Computed values

| compound | symmetry | case | theory | remark | result |
|---|---|---|---|---|---|
| nickel monosilicide | Pnma, #62 | off-center N_Ni paired with off-center O_Ni, MnP structure type, 96-site cell, separated by 3.24 Å (3.34 Å between the unrelaxed lattice sites), 1 common host neighbour(s), N with 3 Si and 1 Ni neighbours, O with 3 Si neighbours | RPBE on rescaled r²SCAN geometries | not checked against measurements; may include binding to the vacancies beside the guests; the interaction reaches far, so further shells and periodic images may matter | binding energy (positive if they attract) -0.373 eV |
| defect-free freestanding 1H-WS2 monolayer with one Br atom on it | - | - | RPBE-D3(0) on r²SCAN+rVV10 geometries | barely checked against measurements | binding energy (at its deepest site, against the free atom, positive if bound) 0.71 eV; energy relative to ½ Br2 (at its deepest site) 0.40 eV |